Calculated properties

Within PET-OMat-S (machine-learned potential), SrCuMnGe2 (space group F222) (F222 order) (remark: not the ground state) is found to have a formation energy of -0.3 eV per atom.
GaAl₄N₅ (space group No. 44) was studied in LDA, where its formation energy equals -1.5 eV per atom.
Experiment gives TiO2 (P42/mnm) a formation enthalpy of -945 kJ/mol (rutile, 298 K). rutile (titania) was studied in vdW-DF-C09, where its formation energy equals -3.4 eV per atom.
Cd₃BN₃ (space group No. 123) was studied in WC, where its formation energy equals 0.0 eV per atom.
InPSTe₂ (space group No. 44) was studied in PBEsol, where its formation energy equals 0.0 eV per atom.
SnNS₃ (space group No. 148) was studied in rev-vdW-DF2 (remark: doubtful: it relaxed to a cell whose proportions differ from the given one's by over 8%), where its formation energy equals 0.1 eV per atom.
FeZnPb₂O₆ (space group No. 146) was studied in r2SCAN, where its formation energy equals -1.2 eV per atom.
VIrSi (space group P-62m) was studied in OFR2 (remark: doubtful), where its formation energy equals -0.6 eV per atom.
Within r2SCAN, Au₃NbS₃Se (space group No. 160) is found to have a formation energy of -0.4 eV per atom.
Within LDA, GaN₄ (space group No. 12) (remark: doubtful: it includes the strain energy of another functional's geometry) is found to have a formation energy of 0.2 eV per atom.
Within PBEsol, W₂MoCo₂Si₄ (space group No. 156) is found to have a formation energy of -0.1 eV per atom.
Cu₂SiSe₃ (space group No. 14) was studied in r2SCAN, where its formation energy equals -0.3 eV per atom.
Within PBEsol, Ni₄In₂Sn (space group No. 166) is found to have a formation energy of 0.1 eV per atom.
Within mBEEF, Cu₅Hg (space group No. 65) (remark: doubtful: it includes the strain energy of another functional's geometry) is found to have a formation energy of 0.1 eV per atom.
CaEu2Al6Ge6 (space group P-31m) was studied in r2SCAN (remark: doubtful: it includes the strain energy of another functional's geometry), where its formation energy equals -0.5 eV per atom.
Within PBEsol, Nb₃Au₄ (space group No. 139) is found to have a formation energy of -0.1 eV per atom.
Within WC, L10 VRh (remark: doubtful: it includes the strain energy of another functional's geometry) is found to have a formation energy of -0.4 eV per atom.
Within optPBE-vdW, Pt5Ag3 (space group Amm2) (remark: doubtful: it includes the strain energy of another functional's geometry) is found to have a formation energy of 0.0 eV per atom.
Within r2SCAN, Mo2WCo3AlGe2 (space group Pm) is found to have a formation energy of 0.0 eV per atom.
Al6P4SbAs (space group C222) was studied in PET-OMAD-S (machine-learned potential), where its formation energy equals -0.4 eV per atom.
BaCaPBr (space group R-3m) was studied in SevenNet-0 (machine-learned potential), where its formation energy equals -1.6 eV per atom.
CuCo2GaTe4 (space group I-42m) was studied in LDA (remark: not the ground state; doubtful: it includes the strain energy of another functional's geometry), where its formation energy equals 0.0 eV per atom.
V₆SnSi (space group No. 200) was studied in PBEsol, where its formation energy equals -0.3 eV per atom.
Within PET-OMat-S (machine-learned potential), BaPtP6 (space group C2/m) is found to have a formation energy of -0.5 eV per atom.